{"formula": "TlC3H2Se", "sg": "P-1", "case": "holes", "xc": "HSE06 with spin–orbit coupling", "Seebeck coefficient (1e+18 cm⁻³ doping, 600 K) [μV K⁻¹]": 667, "Seebeck coefficient (1e+19 cm⁻³ doping, 600 K) [μV K⁻¹]": 468, "Seebeck coefficient (1e+20 cm⁻³ doping, 600 K) [μV K⁻¹]": 273, "Seebeck coefficient (1e+21 cm⁻³ doping, 600 K) [μV K⁻¹]": 94}